Crystal	System	Functional	Remark	Highest harmonic wavenumber of H [cm-1]	Bader charge of H [e]
H interstitial in amorphous InGaZnO4 (cooling rate 3 K/ps)	charge -1, with H bonded to Zn at 1.59 Å, Zn at 2.19 Å, and 2.48 Å from the nearest O	r2SCAN meta-GGA	a learned potential made the glass; this method's wavenumbers just missed their lab check	1663	-0.43